Simulation summary

reaction MoH(Cp)* → MoH* + (Cp)* on Mo/Si-terminated tetragonal MoSi2(110) | optB88-vdW//rev-vdW-DF2 (remark: the same calculation in rev-vdW-DF2 missed its lab check; the saddle has no imaginary mode on a rigid slab) | barrier height from the adsorbed reactant to the transition state 2.64 eV
reaction dmap* → CH3N(CH2)CH2CH(CH3)O* + H* on Al/Cu-terminated θ-CuAl2(101), dmap: 1-dimethylamino-2-propoxide | rev-vdW-DF2 (remark: this method missed its lab check) | barrier height from the adsorbed reactant to the transition state 1.68 eV
H2O* → OH* + H* (MnP-type RhSi(011), b < a < c, Si-terminated, precovered with 12.6 Si nm⁻²), simulation cell of 1.58 nm² in the surface plane | rev-vdW-DF2 (remark: this method missed its lab check on clean surfaces' barriers; the surface itself rearranges; the layer rearranges into a higher form than its reference, and a lower one may exist; the search may have missed a lower arrangement of the layer) | barrier height from the adsorbed reactant to the transition state 0.17 eV | reverse activation barrier from the separately adsorbed products 1.23 eV | apparent activation energy relative to the gas-phase reactant -0.28 eV | E_TS(covered) − E_TS(clean), both relative to the gas phase 0.08 eV
the reaction Ir(CH2CHCHCH2)(Cp)* → Ir(cyclo[CCHCHCHCH])(CH2CHCHCH2)* + H* on Ir(111) precovered with 5.6 CO per nm², 1.61 nm² cell | optB88-vdW//rev-vdW-DF2 (remark: the same calculation in rev-vdW-DF2 missed its lab check on clean surfaces' barriers; the barrier may be too low, as DFT didn't follow the whole path) | barrier height from the adsorbed reactant to the transition state 0.35 eV | E_TS(covered) − E_TS(clean), both relative to the gas phase -0.33 eV